Within hybrid DFT (HSE06), V4AsCl5 (space group C2/m, no. 12) is found to have a calculated minimum direct energy gap of 2.88 eV.